Compound; Symmetry; Case; Method; Remark; Result
β-Ga₂O₃; C2/m, #12; Zn_Ga–F_O pair, charge +1, spin 1/2, on the Ga site with 4 O at a mean 1.84 Å and the O site with 3 Ga at a mean 1.91 Å, about C1 symmetry, nucleus: Ga with 4 O at 1.82 to 1.88 Å, 3.21 Å from the atom with the most spin; PBEsol on HSE06 geometries; -; "⁶⁹Ga nuclear quadrupole coupling eQV_zz/h 19.7 MHz; N↑ − N↓ in the atom's Voronoi cell -0.002 electrons"
antipolar o-phase (Pbca) of HfO₂ in which N replaces 3.12% of the host anions and charge-balancing vacancies take up 1.56% of the O sublattice; -; clamping: polar-phase (001) plane at 0% biaxial strain, orientation: lowest in energy for this phase, cell: Hf₃₂O₆₁N₂; DFT (LDA); not checked against measurements; energy above the polar Pca2_1 film -13.9 meV per formula unit
ZrSiO₄ with an amorphous structure; -; reaction Zr-O + NH3 → Zr-NH2 + H-O of one molecule with one Zr-O bond, local geometry of one site picked for low-energy transition and final states: 1.93 Å bond from the attacked Zr (7 O ligands) to the leaving O (bound to 2 Zr, 116° apart); r²SCAN+rVV10; "a learned potential made the glass; other bonds change too"; zero-point energy correction to the pre-reaction complex energy (relative to the free gas and the empty glass) 0.15 eV
bare α-Al2O3(0001); -; "Cl atom (bonded to Al of the surface; one of 2 alike) of reacted SiCl2 (split into Si (on O) and 2 × Cl (on Al)), coverage 0.73 per nm²"; PBEsol ΔSCF on r²SCAN+rVV10 geometries; "not checked against measurements; other products may be lower"; E_B(Cl 2p3/2) − E_B(Cl 2p3/2, Cl bonded to Si in SiCl₂ gas) -3.11 eV
Mg/W-substituted BaTiO₃ in the perovskite structure (1 Ti-site Mg and 1 Ti-site W per 8 f.u.); -; lowest-energy configuration found, zero stress, space group Cm, pseudocubic axes with a ≤ b ≤ c; DFT (LDA); "not checked against measurements; includes local shifts around the defects"; "mean polar displacement Δ_Ti along a 0.048 Å; mean polar displacement Δ_Ti along b 0.048 Å; average c-axis polar displacement of titanium atoms 0.084 Å"
near-interface O dangling bond back-bonded to two Hf for amorphous HfO₂ on monolayer MoS₂; -; 1.2 Å into the amorphous HfO2 from interface 1, total charge 0, reaction: O-H + H′2 → O-H′ + HH′; r²SCAN+rVV10; "one path at one site in one model; not checked against measurements"; "initial state (IS) energy with the noninteracting neutral passivated defect and H₂ gas molecule as the reference -0.03 eV; energy at the top of the reaction barrier, taking the isolated uncharged passivated site plus H₂ in vacuum as zero 1.11 eV; relative energy of the final state (zero = neutral passivated site alone + H₂ gas) -0.03 eV"
(001) surface of SnF₄; -; reaction Sn(CH3CN)* + CH3CN(g) → Sn(CH3CN)2* at a top Sn atom (originally bonded to 6 F), surface unit cell of 1.65 nm²; HSE06-D3(BJ)//r²SCAN+rVV10; "not checked against measurements; a state may be metastable"; energy change on ligand uptake -0.56 eV
α-cristobalite SiO₂(101) with 4.9 single silanols per nm², after adding 2.5 HF per nm²; -; one impact of a neutral 25 eV Ar atom, at normal incidence, lateral offsets 1.30 Å from O (1.1 Å down from the top) and 0.26 Å from Si (2.1 Å down from the top), surface at 0 K, at F_max on the projectile; PBEsol on r²SCAN geometries; "not checked against measurements; one trajectory, not a mean"; potential energy V (zero for the slab at rest with the projectile far away) 12.53 eV
the gas-phase ion-pair formation e⁻ + Ti(OMe)3(OSiMe3) → Ti(OMe)3⁺ + OSiMe3⁻ + e⁻; -; -; PBE0-D3(BJ)//ωB97X-D3(BJ); not checked against measurements; thermochemical threshold at 0 K 8.56 eV
Ga-Zn-O in the amorphous phase (Ga:Zn at. ratio 1:5); -; "O atom (bonded to 3 Zn; to 4 Zn without the defect; 3.21 Å from the defect) at an O vacancy (charge +2; the missing O was bonded to 2 Ga and 1 Zn; nearest metals Zn at 2.3 Å, Ga at 2.9 Å, Ga at 2.9 Å, Zn at 3.0 Å and Zn at 3.2 Å)"; DFT (r2SCAN); "not checked against measurements; a learned potential made the glass; includes a lasting rearrangement of the glass; without the cell's charged background, about 0.2 eV higher per unit of positive charge; with the core hole its sign may differ"; "ΔE_B(O 1s, initial state) with respect to the pristine-film O average 0.33 eV; change in the atom's initial-state O 1s binding energy on introducing the defect 0.04 eV"
Si–N bond scission by aqueous HF/H₃PO₄ in the SiN_x model cluster Si(NH₂)₃-NH₂; -; second alternative pathway (not the lowest found), associative, +3 explicit H2O, 1 M etchant preassociated; PBE0-D3(BJ)/SMD//B3LYP-D4; "this method missed its lab check; rough, as a constrained structure stands in for a saddle; ωB97M-V's Si-N barriers are far below those from measured etch rates"; activation free energy at 25 °C (largest rise from the reactants or any earlier minimum) 49.1 kJ/mol
gaseous Rh(NH2); -; name: amidorhodium; binary-encounter-Bethe (BEB) theory on G0W0 levels//ωB97X-D3(BJ); not checked against measurements; "total cross section for ionization by electron impact at 8 eV 0.111 Å²; total cross section for ionization by electron impact at 10 eV 1.13 Å²; total cross section for ionization by electron impact at 12 eV 2.34 Å²; total cross section for ionization by electron impact at 15 eV 4.03 Å²; total cross section for ionization by electron impact at 20 eV 6.36 Å²; total cross section for ionization by electron impact at 30 eV 9.14 Å²"